Calculated properties

When YTaSbO in P4/nmm is calculated with TM, the near-Fermi-level density of states (DOS, window half-width ≈ 0.2 eV) is 0.500 states/eV per atom.
We ran HSE06 on YGaOSe2 in P4/nmm and found that its enthalpy of formation is -1.9 eV atom⁻¹.
We ran GGA-PBEsol on CuZrP$_{2}$ in P4/nmm and found that its electrical resistivity at 300 K is 25 μΩ cm.
We ran r²SCAN on Si$_{2}$Ge$_{3}$C in Imm2 (at a pressure of 20 GPa) and found that its theoretical band gap is 0.0 eV.
We ran r2SCAN+rVV10 on LaPtTe in P$\bar{6}$m2 and found that its near-Fermi-level density of states (DOS, window half-width ≈ 0.2 eV) is 0.725 states/eV per atom and its mean Fermi velocity ⟨v$_{F}$⟩ is 3.663 10⁵ m/s.
When Co$_{4}$Pt$_{5}$ in I4/mmm is calculated with EAM (force field), the G$_{Hill}$ is 68.86 GPa, the polycrystalline Young's modulus (Hill) is 189.1 GPa, the stiffness matrix element C11 is 359.6 GPa, the stiffness matrix element C12 is 167.3 GPa, the stiffness matrix element C13 is 221.5 GPa and the stiffness matrix element C33 is 300.5 GPa.
When ordered Be$_{2}$Zr$_{0.5}$Ti$_{0.5}$ in Immm (biaxially strained by -0.5% in the (001) plane) is calculated with r²SCAN, the atomic volume is 12 Å^3/atom.
When rock-salt InN in Fm-3m (+3% uniaxial strain along [110], other dimensions held) is calculated with r²SCAN, the strain-induced change in total energy is 11.50 meV per atom and the σ (uniaxial, tension positive) is 9.383 GPa.
When Ba2Ir2RhAuB4 in C222 is calculated with PET-OMat-S (machine-learned potential), the atomic volume is 18 Å^3/atom.
We ran MACE-MPA-0 (machine-learned potential) on ScYInGa in P4mm and found that its enthalpy of formation is -0.5 eV atom⁻¹.
We ran r²SCAN on Mo3RhAl4 in Cmmm and found that its enthalpy of formation is -0.3 eV atom⁻¹.
We ran optB88-vdW on GaNbO4 in F-43m (remark: without LO-TO splitting) and found that its highest phonon wavenumber at q = 0 (without LO–TO splitting) is 994 cm-1.